Simulation summary

formula; symmetry; method; remark; result
NbNiTe5; No. 63; r²SCAN+rVV10; -; "C11 113 GPa; C12 9.7 GPa; C13 28.7 GPa; C22 39.5 GPa; C23 20.2 GPa; C33 124 GPa"
Ag2PdCl4 (silver tetrachloropalladate); No. 64; r2SCAN; elastically unstable; "C11 47.9 GPa; C12 28.5 GPa; C13 29.3 GPa; C22 33.0 GPa; C23 29.2 GPa; C33 33.2 GPa"
Ca3Mn3N5; No. 2; r2SCAN; -; "C11 165 GPa; C12 86.4 GPa; C13 54.4 GPa; C22 174 GPa; C23 72.3 GPa; C33 174 GPa"
TiMo3Ga2C2; P3m1; r2SCAN; -; "C11 319 GPa; C12 95.9 GPa; C13 151 GPa; C33 307 GPa; C44 143 GPa; C14 -2.9 GPa"
YMg2Rh; No. 63; r2SCAN; -; "C11 92.7 GPa; C12 61.1 GPa; C13 60.5 GPa; C22 106 GPa; C23 43.2 GPa; C33 88.7 GPa"
Zr (zirconium); No. 72; r2SCAN; -; "C44 31.8 GPa; C55 42.4 GPa; C66 21.0 GPa"
Sc3Ge7; No. 65; r2SCAN; -; "C11 163 GPa; C12 49.7 GPa; C13 72.0 GPa; C22 131 GPa; C23 51.6 GPa; C33 143 GPa"
Ca2Ni2GeSi; No. 99; r2SCAN; -; "C11 148 GPa; C12 26.1 GPa; C13 44.0 GPa; C33 88.8 GPa; C44 38.8 GPa; C66 40.9 GPa"
GdCu2O4; No. 88; r2SCAN; -; C16 26.2 GPa
Sc2MnCuGa4; Amm2; r2SCAN; -; "C11 168 GPa; C12 86.4 GPa; C13 49.0 GPa; C22 175 GPa; C23 43.6 GPa; C33 163 GPa"
FePtAl2; P4/mmm; r2SCAN; -; "C11 282 GPa; C12 98.9 GPa; C13 142 GPa; C33 230 GPa; C44 98.0 GPa; C66 82.8 GPa"
Hf3Co2Ru; P4/mmm; r2SCAN; -; "C11 317 GPa; C12 95.1 GPa; C13 97.1 GPa; C33 305 GPa; C44 81.9 GPa; C66 77.6 GPa"